Computed values

the Bethe-Salpeter equation (on r²SCAN's bands, from HSE06's gap) gives SnLuKO4 (#62) (gap: HSE06) an energy of the lowest optically active exciton (with Eg from HSE06) of 3.47 eV.

the Bethe-Salpeter equation (on r²SCAN's bands, from HSE06's gap) gives K2NiF4-type CdCs2Cl4 (gap: HSE06) an energy of the lowest optically active exciton (with Eg from HSE06) of 4.13 eV.